{"formula": "the reaction Al(C2H5)I2* → AlI2* + C2H5* on Al/Cu-terminated θ-CuAl2(101)", "xc": "harmonic transition-state theory on RPBE//rev-vdW-DF2", "log10 of the forward rate constant in s⁻¹ (200 °C)": 3.9, "log10 of the forward rate constant in s⁻¹ (300 °C)": 5.3, "log10 of the forward rate constant in s⁻¹ (400 °C)": 6.2, "log10 of the backward rate constant in s⁻¹ (300 °C, per site at unit coverages)": 7.1, "log10 of the reaction probability per collision from the gas (300 °C)": -6.0}
{"formula": "reaction Rh(acac)(cod)* → Rh(acac)* + cod* on Rh(211) precovered with 7.9 O per nm²", "case": "1.78 nm² cell, acac: acetylacetonate, cod: 1,5-cyclooctadiene", "xc": "harmonic transition-state theory on r²SCAN+rVV10//rev-vdW-DF2", "remark": "the same calculation in rev-vdW-DF2 missed its lab check on clean surfaces' barriers; the surface itself rearranges; DFT didn't follow the whole path; the slab's lower magnetic state isn't used; may be too fast, as any rise to the separated fragments isn't counted", "log10 of the forward rate constant in s⁻¹ (200 °C)": -1.2, "log10 of the forward rate constant in s⁻¹ (300 °C)": 1.5, "log10 of the forward rate constant in s⁻¹ (400 °C)": 3.4}
{"formula": "the reaction Ti(CH3CH(CH3)O)4* → Ti(CH3CH(CH2)O)(CH3CH(CH3)O)3* + H* on Si/Ti-terminated Ti5Si3(0001)", "xc": "harmonic transition-state theory on rev-vdW-DF2", "remark": "this method missed its lab check on barriers; the program warned about an electronic state", "log10 of the forward rate constant in s⁻¹ (200 °C)": 5.7, "log10 of the forward rate constant in s⁻¹ (300 °C)": 6.8, "log10 of the forward rate constant in s⁻¹ (400 °C)": 7.7, "log10 of the backward rate constant in s⁻¹ (300 °C, per site at unit coverages)": -4.9, "log10 of the reaction probability per collision from the gas (300 °C)": 0.0}
{"formula": "the reaction Mo(acac)3* → Mo(CH3C(O)CC(CH3)O)(acac)2* + H* on Mo(110) precovered with 9.1 H per nm²", "case": "1.75 nm² cell, acac: acetylacetonate", "xc": "harmonic transition-state theory on optB88-vdW//rev-vdW-DF2", "remark": "the same calculation in rev-vdW-DF2 missed its lab check on clean surfaces' barriers; may be too fast, as any rise to the separated fragments isn't counted", "log10 of the forward rate constant in s⁻¹ (200 °C)": 7.0, "log10 of the forward rate constant in s⁻¹ (300 °C)": 8.1, "log10 of the forward rate constant in s⁻¹ (400 °C)": 8.9, "log10 of the reaction probability per collision from the gas (300 °C, if the layer doesn't block it)": 0.0}
{"formula": "decomposition of AlI3* to AlI2* + I* over Al/Ni-terminated NiAl(110) in the presence of coadsorbed CO (8.5 nm⁻²)", "case": "simulation cell of 0.94 nm² in the surface plane", "xc": "harmonic transition-state theory on r²SCAN+rVV10//rev-vdW-DF2", "remark": "the same calculation in rev-vdW-DF2 missed its lab check on clean surfaces' barriers; may be too fast, as any rise to the separated fragments isn't counted", "log10 of the forward rate constant in s⁻¹ (200 °C)": 4.0, "log10 of the forward rate constant in s⁻¹ (300 °C)": 5.3, "log10 of the forward rate constant in s⁻¹ (400 °C)": 6.3}
{"formula": "reaction Ru(EtCp)(dmpd)* → Ru(CH3C(CH)CHC(CH2)CH3)(EtCp)* + H* on Ru(10-15) precovered with 5.9 CO per nm²", "case": "1.69 nm² cell, dmpd: 2,4-dimethylpentadienyl", "xc": "harmonic transition-state theory on optB88-vdW//rev-vdW-DF2", "remark": "the same calculation in rev-vdW-DF2 missed its lab check on clean surfaces' barriers; the barrier may be too high, as the path starts above the reactants' lowest state; may be too fast, as any rise to the separated fragments isn't counted", "log10 of the forward rate constant in s⁻¹ (200 °C)": 12.2, "log10 of the forward rate constant in s⁻¹ (300 °C)": 12.6, "log10 of the forward rate constant in s⁻¹ (400 °C)": 12.9}
{"formula": "decomposition of SiHCl3* to SiCl3* + H* over silicon-terminated TaSi2(10-12) with preadsorbed iodine (6.5 atoms/nm²)", "case": "simulation cell of 1.53 nm² in the surface plane", "xc": "harmonic transition-state theory on r²SCAN+rVV10//rev-vdW-DF2", "remark": "the same calculation in rev-vdW-DF2 missed its lab check on clean surfaces' barriers; the surface itself rearranges; an adsorbed state may be short-lived; the barrier may be too high, as the path starts above the reactants' lowest state; the layer rearranges into a higher form than its reference, and a lower one may exist; the search may have missed a lower arrangement of the layer; may be too fast, as any rise to the separated fragments isn't counted", "log10 of the forward rate constant in s⁻¹ (200 °C)": -22.9, "log10 of the forward rate constant in s⁻¹ (300 °C)": -16.9, "log10 of the forward rate constant in s⁻¹ (400 °C)": -12.7}
{"formula": "formation of Ir(CH2CHCH2)2* and CH2CHCH2* from Ir(CH2CHCH2)3* on iridium (111) precovered with CH3C at an areal density of 3.7 × 10¹⁴ cm⁻²", "case": "simulation cell of 1.61 nm² in the surface plane", "xc": "harmonic transition-state theory on optB88-vdW//rev-vdW-DF2", "remark": "the same calculation in rev-vdW-DF2 missed its lab check on clean surfaces' barriers", "log10 of the forward rate constant in s⁻¹ (200 °C)": 1.3, "log10 of the forward rate constant in s⁻¹ (300 °C)": 3.4, "log10 of the forward rate constant in s⁻¹ (400 °C)": 4.8, "log10 of the backward rate constant in s⁻¹ (300 °C, per site at unit coverages)": -18.9, "log10 of the reaction probability per collision from the gas (300 °C, if the layer doesn't block it)": -6.8}
{"formula": "AlF2I* → AlF2* + I* on the Al-terminated Ni2Al3(10-11) surface", "xc": "harmonic transition-state theory on optB88-vdW//rev-vdW-DF2", "remark": "the same calculation in rev-vdW-DF2 missed its lab check on barriers", "log10 of the forward rate constant in s⁻¹ (200 °C)": 9.9, "log10 of the forward rate constant in s⁻¹ (300 °C)": 10.4, "log10 of the forward rate constant in s⁻¹ (400 °C)": 10.8, "log10 of the backward rate constant in s⁻¹ (300 °C, per site at unit coverages)": 10.5, "log10 of the reaction probability per collision from the gas (300 °C)": 0.0}
{"formula": "reaction Ti(C6H6)2* → Ti(cyclo[CCHCHCHCHCH])(C6H6)* + H* on Si-terminated C54-TiSi2(111) precovered with 8.8 Si per nm²", "case": "simulation cell of 1.82 nm² in the surface plane", "xc": "harmonic transition-state theory on RPBE//rev-vdW-DF2", "remark": "the search may have missed a lower arrangement of the layer; may be too fast, as any rise to the separated fragments isn't counted", "log10 of the forward rate constant in s⁻¹ (200 °C)": 0.8, "log10 of the forward rate constant in s⁻¹ (300 °C)": 2.9, "log10 of the forward rate constant in s⁻¹ (400 °C)": 4.4, "log10 of the reaction probability per collision from the gas (300 °C)": -11.8}
{"formula": "reaction Ru(chd)* → Ru(cyclo[CH2CHCHCHCHCH])* + H* on Al/Ru-terminated RuAl(110)", "case": "chd: 1,3-cyclohexadiene", "xc": "harmonic transition-state theory on optB88-vdW//rev-vdW-DF2", "remark": "the same calculation in rev-vdW-DF2 missed its lab check on barriers; the barrier may be too low, as DFT didn't follow the whole path", "log10 of the forward rate constant in s⁻¹ (200 °C)": 8.8, "log10 of the forward rate constant in s⁻¹ (300 °C)": 9.5, "log10 of the forward rate constant in s⁻¹ (400 °C)": 10.1}
{"formula": "reaction Hf(NH2)CpCl* + H* → Hf(NH2)(Cp)* + HCl* on Hf/N-terminated HfN(100)", "xc": "harmonic transition-state theory on optB88-vdW//rev-vdW-DF2", "remark": "the same calculation in rev-vdW-DF2 missed its lab check on barriers; freeing the products takes more than this barrier; probably too high; only an estimate, as no saddle converged; a reactant or product has no intact minimum", "log10 of the forward rate constant in s⁻¹ (200 °C, per site at unit coverages)": -16.6, "log10 of the forward rate constant in s⁻¹ (300 °C, per site at unit coverages)": -11.2, "log10 of the forward rate constant in s⁻¹ (400 °C, per site at unit coverages)": -7.4}
{"formula": "reaction cyclo[CH(SiH3)CHCHCHCH]* → cyclo[CH(SiH2)CHCHCHCH]* + H* on Si-terminated HfSi(210) (axes b < c < a)", "xc": "harmonic transition-state theory on r²SCAN+rVV10//rev-vdW-DF2", "remark": "the same calculation in rev-vdW-DF2 missed its lab check on barriers; the saddle has no imaginary mode on a rigid slab", "log10 of the forward rate constant in s⁻¹ (200 °C)": 9.9, "log10 of the forward rate constant in s⁻¹ (300 °C)": 10.3, "log10 of the forward rate constant in s⁻¹ (400 °C)": 10.5, "log10 of the backward rate constant in s⁻¹ (300 °C, per site at unit coverages)": 11.7, "log10 of the reaction probability per collision from the gas (300 °C)": 0.0}
{"formula": "decomposition Al(C2H5)2I* → Al(C2H5)I* + C2H5* on CuAl(001) in its η2 phase (Al/Cu-terminated, axes b < c < a)", "xc": "harmonic transition-state theory on r²SCAN+rVV10//rev-vdW-DF2", "remark": "the same calculation in rev-vdW-DF2 missed its lab check on barriers", "log10 of the forward rate constant in s⁻¹ (200 °C)": 10.5, "log10 of the forward rate constant in s⁻¹ (300 °C)": 10.9, "log10 of the forward rate constant in s⁻¹ (400 °C)": 11.1, "log10 of the backward rate constant in s⁻¹ (300 °C, per site at unit coverages)": 10.3, "log10 of the reaction probability per collision from the gas (300 °C)": 0.0}
{"formula": "OH* → H* + O* bond scission on Si-terminated Mo3Si (110) pre-covered with 11.8 O nm⁻²", "case": "simulation cell of 1.35 nm² in the surface plane", "xc": "harmonic transition-state theory on RPBE//rev-vdW-DF2", "remark": "the surface itself rearranges; the layer has a lower arrangement that the search missed; the layer rearranges into a higher form than its reference, and a lower one may exist", "log10 of the forward rate constant in s⁻¹ (200 °C)": -6.1, "log10 of the forward rate constant in s⁻¹ (300 °C)": -2.9, "log10 of the forward rate constant in s⁻¹ (400 °C)": -0.6}
{"formula": "MoF5(ads) → MoF4(ads) + F(ads) on tetragonal MoSi2(110) (Mo/Si termination)", "xc": "harmonic transition-state theory on rev-vdW-DF2", "remark": "this method missed its lab check on barriers; it probably has a faster way to split", "log10 of the forward rate constant in s⁻¹ (200 °C)": 8.6, "log10 of the forward rate constant in s⁻¹ (300 °C)": 9.4, "log10 of the forward rate constant in s⁻¹ (400 °C)": 10.0, "log10 of the backward rate constant in s⁻¹ (300 °C, per site at unit coverages)": 3.3, "log10 of the reaction probability per collision from the gas (300 °C)": 0.0}